With DFT-r2SCAN, we obtain for SrPtZn [#62] a hyperbolic window width ΔE of 0.00 eV, a C* value in CIELAB colour space of 10, a lightness index L* of 79, a red–green coordinate a* of -7, a b* color value (+ yellow, − blue) of 7 and a lowest plasma energy E<sub>p</sub> over electric-field directions of 3.74 eV. Calculations on SrCd<sub>4</sub> [#139] with DFT-r2SCAN yield a hyperbolic window width ΔE of 0.00 eV, a C* value in CIELAB colour space of 19, a lightness index L* of 86, a red–green coordinate a* of 3, a b* color value (+ yellow, − blue) of 19 and a lowest plasma energy E<sub>p</sub> over electric-field directions of 6.06 eV. With r2SCAN+rVV10, we obtain for Ba<sub>7</sub>In<sub>2</sub>SbN<sub>2</sub> [#65] a hyperbolic window width ΔE of 0.00 eV, a C* value in CIELAB colour space of 2, a lightness index L* of 72, a red–green coordinate a* of -2, a b* color value (+ yellow, − blue) of 1 and a lowest plasma energy E<sub>p</sub> over electric-field directions of 0.49 eV. Calculations on MgHg<sub>2</sub> [#139] with DFT-r2SCAN yield a hyperbolic window width ΔE of 0.00 eV, a C* value in CIELAB colour space of 2, a lightness index L* of 90, a red–green coordinate a* of 0.00, a b* color value (+ yellow, − blue) of -2 and a lowest plasma energy E<sub>p</sub> over electric-field directions of 5.84 eV. With DFT-r2SCAN, we obtain for LiMgIn [#62] a hyperbolic window width ΔE of 0.00 eV, a C* value in CIELAB colour space of 2, a lightness index L* of 88, a red–green coordinate a* of -1, a b* color value (+ yellow, − blue) of -2 and a lowest plasma energy E<sub>p</sub> over electric-field directions of 2.65 eV. Calculations on shandite-type Ni<sub>3</sub>Sn<sub>2</sub>S<sub>2</sub> with r2SCAN+rVV10 yield a hyperbolic window width ΔE of 0.00 eV, a C* value in CIELAB colour space of 6, a lightness index L* of 75, a red–green coordinate a* of 2, a b* color value (+ yellow, − blue) of 5 and a lowest plasma energy E<sub>p</sub> over electric-field directions of 2.51 eV. Calculations on Li<sub>2</sub>AlSn [#123] with DFT-r2SCAN yield a hyperbolic window width ΔE of 0.00 eV, a C* value in CIELAB colour space of 8, a lightness index L* of 85, a red–green coordinate a* of 2, a b* color value (+ yellow, − blue) of 8 and a lowest plasma energy E<sub>p</sub> over electric-field directions of 6.10 eV. With DFT-r2SCAN, we obtain for YMgAl [#189] a hyperbolic window width ΔE of 0.00 eV, a C* value in CIELAB colour space of 6, a lightness index L* of 83, a red–green coordinate a* of -4, a b* color value (+ yellow, − blue) of 5 and a lowest plasma energy E<sub>p</sub> over electric-field directions of 1.46 eV. With r2SCAN+rVV10, we obtain for CsTlPo4 [P4/mmm] a hyperbolic window width ΔE of 2.67 eV, a C* value in CIELAB colour space of 10, a lightness index L* of 86, a red–green coordinate a* of -2, a b* color value (+ yellow, − blue) of 10 and a lowest plasma energy E<sub>p</sub> over electric-field directions of 0.46 eV. Calculations on Ca<sub>3</sub>Pd<sub>7</sub>B<sub>2</sub> [#166] with DFT-r2SCAN yield a hyperbolic window width ΔE of 0.00 eV, a C* value in CIELAB colour space of 7, a lightness index L* of 80, a red–green coordinate a* of -2, a b* color value (+ yellow, − blue) of 6 and a lowest plasma energy E<sub>p</sub> over electric-field directions of 2.46 eV. With r2SCAN+rVV10, we obtain for YAlC [Cmcm] a hyperbolic window width ΔE of 0.00 eV, a C* value in CIELAB colour space of 6, a lightness index L* of 73, a red–green coordinate a* of -5, a b* color value (+ yellow, − blue) of 3 and a lowest plasma energy E<sub>p</sub> over electric-field directions of 2.35 eV. Calculations on SrIn<sub>4</sub>P [#63] with DFT-r2SCAN yield a hyperbolic window width ΔE of 0.38 eV, a C* value in CIELAB colour space of 1, a lightness index L* of 88, a red–green coordinate a* of -1, a b* color value (+ yellow, − blue) of 1 and a lowest plasma energy E<sub>p</sub> over electric-field directions of 1.63 eV. With DFT-r2SCAN, we obtain for CaHfRh2 [Fm-3m] a hyperbolic window width ΔE of 0.00 eV, a C* value in CIELAB colour space of 18, a lightness index L* of 75, a red–green coordinate a* of 1, a b* color value (+ yellow, − blue) of 18 and a lowest plasma energy E<sub>p</sub> over electric-field directions of 4.89 eV. Calculations on BaRhPdPt<sub>3</sub> [#187] with DFT-r2SCAN yield a hyperbolic window width ΔE of 0.00 eV, a C* value in CIELAB colour space of 1, a lightness index L* of 83, a red–green coordinate a* of 1, a b* color value (+ yellow, − blue) of 0.00 and a lowest plasma energy E<sub>p</sub> over electric-field directions of 3.62 eV. Calculations on SrSb<sub>2</sub>SeF [#11] with DFT-r2SCAN yield a hyperbolic window width ΔE of 0.00 eV, a C* value in CIELAB colour space of 0.00, a lightness index L* of 78, a red–green coordinate a* of 0.00, a b* color value (+ yellow, − blue) of 0.00 and a lowest plasma energy E<sub>p</sub> over electric-field directions of 0.23 eV. Calculations on ThP (thorium monophosphide) [#225] with DFT-r2SCAN yield a hyperbolic window width ΔE of 0.00 eV, a C* value in CIELAB colour space of 12, a lightness index L* of 51, a red–green coordinate a* of 1, a b* color value (+ yellow, − blue) of -12 and a lowest plasma energy E<sub>p</sub> over electric-field directions of 5.63 eV. With DFT-r2SCAN, we obtain for B20 cobalt monosilicide [#198] a hyperbolic window width ΔE of 0.00 eV, a C* value in CIELAB colour space of 3, a lightness index L* of 72, a red–green coordinate a* of -3, a b* color value (+ yellow, − blue) of 1 and a solar absorptance of a flat surface of 54 %. With r2SCAN+D4, we obtain for ThSbTe [#129] a hyperbolic window width ΔE of 0.82 eV, a C* value in CIELAB colour space of 8, a lightness index L* of 66, a red–green coordinate a* of -1, a b* color value (+ yellow, − blue) of -8 and a lowest plasma energy E<sub>p</sub> over electric-field directions of 1.00 eV. Calculations on PtGe [P63/mmc] with DFT-r2SCAN yield a hyperbolic window width ΔE of 0.00 eV, a C* value in CIELAB colour space of 2, a lightness index L* of 81, a red–green coordinate a* of 0.00, a b* color value (+ yellow, − blue) of -2 and a lowest plasma energy E<sub>p</sub> over electric-field directions of 6.56 eV. With r2SCAN+rVV10, we obtain for BaIn<sub>2</sub>Se [#123] a hyperbolic window width ΔE of 1.23 eV, a C* value in CIELAB colour space of 6, a lightness index L* of 84, a red–green coordinate a* of 1, a b* color value (+ yellow, − blue) of 6 and a lowest plasma energy E<sub>p</sub> over electric-field directions of 0.38 eV. With r2SCAN+rVV10, we obtain for SrCaInN [#63] a hyperbolic window width ΔE of 0.97 eV, a C* value in CIELAB colour space of 2, a lightness index L* of 69, a red–green coordinate a* of 0.00, a b* color value (+ yellow, − blue) of -2 and a lowest plasma energy E<sub>p</sub> over electric-field directions of 0.63 eV. With DFT-r2SCAN, we obtain for YCu5Al7 [Imm2] a hyperbolic window width ΔE of 0.00 eV, a C* value in CIELAB colour space of 0.00, a lightness index L* of 83, a red–green coordinate a* of 0.00, a b* color value (+ yellow, − blue) of 0.00 and a lowest plasma energy E<sub>p</sub> over electric-field directions of 4.09 eV. With DFT-r2SCAN, we obtain for SrZn [#194] a hyperbolic window width ΔE of 0.00 eV, a C* value in CIELAB colour space of 4, a lightness index L* of 77, a red–green coordinate a* of -1, a b* color value (+ yellow, − blue) of -4 and a lowest plasma energy E<sub>p</sub> over electric-field directions of 1.71 eV. Calculations on LiCaAl [Imma] with DFT-r2SCAN yield a hyperbolic window width ΔE of 0.00 eV, a C* value in CIELAB colour space of 9, a lightness index L* of 86, a red–green coordinate a* of -2, a b* color value (+ yellow, − blue) of 9 and a lowest plasma energy E<sub>p</sub> over electric-field directions of 3.71 eV.